DFT results

We ran r2SCAN meta-GGA on Ca1 Cu1 Ni1 Si2 (No. 119) and found that its Cu–Si nearest-neighbor distance is 2.34 Å, its Ni–Si nearest-neighbor distance is 2.34 Å and its Ca–Si nearest-neighbor distance is 3.09 Å.

We ran r2SCAN+rVV10 on Bi3 Sc1 Sr1 (No. 57) and found that its Sc–Bi nearest-neighbor distance is 3.01 Å, its shortest Bi–Bi bond length is 3.16 Å and its Sr–Bi nearest-neighbor distance is 3.35 Å.

When Br7 F1 Tl3 (No. 8) is calculated with r2SCAN+rVV10, the Tl–F nearest-neighbor distance is 2.35 Å and the Tl–Br nearest-neighbor distance is 2.68 Å.

We ran r2SCAN+U on Li1 Mn2 O4 (No. 12) and found that its Mn–O nearest-neighbor distance is 1.90 Å and its Li–O nearest-neighbor distance is 1.97 Å.

We ran r2SCAN meta-GGA on Ge6 La4 Zn7 (No. 12) and found that its Zn–Ge nearest-neighbor distance is 2.47 Å and its La–Ge nearest-neighbor distance is 3.11 Å.

When Ga1 Ni6 Zn5 (No. 10) is calculated with r2SCAN meta-GGA, the Ni–Ga nearest-neighbor distance is 2.47 Å and the Ni–Zn nearest-neighbor distance is 2.48 Å.

We ran r2SCAN meta-GGA on As1 Ca2 Ge1 Pt6 (No. 59) and found that its Pt–As nearest-neighbor distance is 2.40 Å, its Pt–Ge nearest-neighbor distance is 2.44 Å and its Ca–Pt nearest-neighbor distance is 3.10 Å.

When Ga1 Pt1 Y1 Zn2 (No. 44) is calculated with r2SCAN meta-GGA, the Pt–Zn nearest-neighbor distance is 2.49 Å, the shortest Zn–Zn bond length is 2.53 Å, the Pt–Ga nearest-neighbor distance is 2.57 Å and the Y–Pt nearest-neighbor distance is 3.05 Å.

When Ir3 Nb1 V2 (No. 123) is calculated with r2SCAN meta-GGA, the V–Ir nearest-neighbor distance is 2.61 Å and the shortest Nb–Nb bond length is 2.80 Å.

When Cd1 K2 Np1 S4 (No. 10) is calculated with r2SCAN+rVV10, the Np–S nearest-neighbor distance is 2.69 Å, the Cd–S nearest-neighbor distance is 2.74 Å and the K–S nearest-neighbor distance is 3.09 Å.

When vacancy-ordered double perovskite Cs2SnCl6 (Fm-3m) is calculated with r2SCAN+rVV10, the Sn–Cl nearest-neighbor distance is 2.45 Å and the Cs–Cl nearest-neighbor distance is 3.64 Å.

We ran r2SCAN meta-GGA on Sr3Pd8Bi (R3m) and found that its shortest Pd–Pd bond length is 2.73 Å, its Pd–Bi nearest-neighbor distance is 2.92 Å and its Sr–Pd nearest-neighbor distance is 3.13 Å.

When Au1 In1 Mg1 Rh1 (No. 99) is calculated with r2SCAN meta-GGA, the Mg–Rh nearest-neighbor distance is 2.75 Å, the Rh–In nearest-neighbor distance is 2.75 Å and the Mg–Au nearest-neighbor distance is 2.80 Å.

When Al1 Li4 O6 Sb1 (No. 5) is calculated with r2SCAN meta-GGA, the Al–O nearest-neighbor distance is 1.92 Å, the Sb–O nearest-neighbor distance is 1.98 Å and the Li–O nearest-neighbor distance is 2.03 Å.

We ran r2SCAN meta-GGA on FeRh15Ir4 (P4/mmm) and found that its Fe–Rh nearest-neighbor distance is 2.68 Å, its shortest Rh–Rh bond length is 2.68 Å and its Rh–Ir nearest-neighbor distance is 2.69 Å.

We ran r2SCAN+rVV10 on Ba3 Lu1 Sb3 (No. 15) and found that its Lu–Sb nearest-neighbor distance is 3.01 Å and its Ba–Sb nearest-neighbor distance is 3.32 Å.

When Bi1 Se3 Si2 Y6 (No. 12) is calculated with r2SCAN+rVV10, the Y–Si nearest-neighbor distance is 2.83 Å, the Y–Se nearest-neighbor distance is 2.89 Å and the Y–Bi nearest-neighbor distance is 3.01 Å.

When Pd3 Ta2 (No. 139) is calculated with r2SCAN meta-GGA, the Ta–Pd nearest-neighbor distance is 2.77 Å and the shortest Pd–Pd bond length is 2.82 Å.

When CaCoNp2N4 (Cmcm) is calculated with r2SCAN meta-GGA, the Co–N nearest-neighbor distance is 1.92 Å, the Np–N nearest-neighbor distance is 2.26 Å and the Ca–N nearest-neighbor distance is 2.49 Å.

When Ca5 Mg2 Zn1 (No. 55) is calculated with r2SCAN meta-GGA, the Ca–Zn nearest-neighbor distance is 3.07 Å and the Ca–Mg nearest-neighbor distance is 3.40 Å.

We ran r2SCAN meta-GGA on Al1 Co3 Hf2 (No. 194) and found that its Co–Al nearest-neighbor distance is 2.42 Å and its Hf–Co nearest-neighbor distance is 2.74 Å.

We ran r2SCAN meta-GGA on Ti6C5F (C2/m) and found that its Ti–C nearest-neighbor distance is 2.02 Å and its Ti–F nearest-neighbor distance is 2.32 Å.

We ran r2SCAN+rVV10 on CsTl2NbSe4 (I222) and found that its Nb–Se nearest-neighbor distance is 2.41 Å, its Tl–Se nearest-neighbor distance is 3.04 Å and its Cs–Se nearest-neighbor distance is 3.76 Å.

We ran r2SCAN+rVV10 on Ba4 P4 Ti1 (No. 218) and found that its Ti–P nearest-neighbor distance is 2.39 Å and its Ba–P nearest-neighbor distance is 3.25 Å.

We ran r2SCAN meta-GGA on Sc3Pd2Ga3 (P-62m) and found that its Sc–Pd nearest-neighbor distance is 2.73 Å and its Pd–Ga nearest-neighbor distance is 2.77 Å.

When Mn3 Mo13 (No. 38) is calculated with r2SCAN meta-GGA, the shortest Mn–Mn bond length is 2.68 Å and the shortest Mo–Mo bond length is 2.68 Å.

We ran r2SCAN meta-GGA on Au4 Pd1 Ta1 (No. 12) and found that its shortest Au–Au bond length is 2.77 Å, its Pd–Au nearest-neighbor distance is 2.83 Å and its Ta–Au nearest-neighbor distance is 2.85 Å.

We ran r2SCAN+rVV10 on La4IrPdTe2 (P2/m) and found that its La–Ir nearest-neighbor distance is 2.88 Å, its La–Pd nearest-neighbor distance is 3.00 Å and its La–Te nearest-neighbor distance is 3.26 Å.

We ran r2SCAN+rVV10 on NaBa2AcTe4 (P2/m) and found that its Ac–Te nearest-neighbor distance is 3.31 Å, its Na–Te nearest-neighbor distance is 3.31 Å and its Ba–Te nearest-neighbor distance is 3.47 Å.

We ran r2SCAN meta-GGA on CaFe6Ga6 (Immm) and found that its shortest Fe–Fe bond length is 2.51 Å, its Fe–Ga nearest-neighbor distance is 2.55 Å and its Ca–Ga nearest-neighbor distance is 2.80 Å.

When Al1 Ga6 Mg1 (No. 123) is calculated with r2SCAN meta-GGA, the Ga–Al nearest-neighbor distance is 2.87 Å, the shortest Ga–Ga bond length is 2.87 Å and the Mg–Ga nearest-neighbor distance is 2.93 Å.

We ran r2SCAN+U+rVV10 on C10H24CoN2O16S2 (P-1) and found that its H–O nearest-neighbor distance is 0.97 Å, its N–H nearest-neighbor distance is 1.05 Å, its H–C nearest-neighbor distance is 1.08 Å, its C–O nearest-neighbor distance is 1.28 Å, its shortest C–C bond length is 1.36 Å and its O–S nearest-neighbor distance is 1.45 Å.